{"compound": "Al2 Ba3 Hf1 O8", "space_group": "Cm", "method": "rSCAN", "CBM effective mass [m_e]": 0.53}
{"compound": "Al4 S1 Se3", "space_group": "P3m1", "system": "same cell size and shape as Ga4Se3S", "method": "LDA", "CBM effective mass [m_e]": 0.48}